Simulation summary

Q: What does one-shot HSE06 on r²SCAN+rVV10 orbitals and geometries give for an unsupported 8-cation-layer (011) slab cleaved from ferroelectric o-HfO2 (Pca21) (P ∥ c, 1 HF(ads) per face, 37 Å² cell) (remark: not checked against measurements)?
A: The energy of the parent bulk crystal relative to the bulk monoclinic (P21/c) phase is 71.9 meV per cation.

Task: estimate the r²SCAN on r²SCAN+rVV10 geometries result for a freestanding Hf0.5Zr0.5O2 membrane with (110) faces and 4 cation layers, derived from the tetragonal P42/nmc polymorph (indexed on a 3.6 × 3.6 × 5.2 Å cell, Hf and Zr in alternate planes, in-plane lattice relaxed, with areas as cut, bare, held to its symmetry) (remark: not checked against measurements).
Answer: energy of the parent bulk crystal relative to the bulk monoclinic (P21/c) phase 114.1 meV per cation

Task: estimate the HSE06 on r²SCAN+rVV10 geometries result for a freestanding ZrO2 membrane with (110) faces and 6 cation layers, derived from the tetragonal P42/nmc polymorph (top and bottom surfaces each with 2 HCl added per 26 Å², Miller indices of the 3.6 × 3.6 × 5.2 Å cell) (remark: not checked against measurements).
Answer: energy of the parent bulk crystal relative to the bulk monoclinic (P21/c) phase 95.3 meV per cation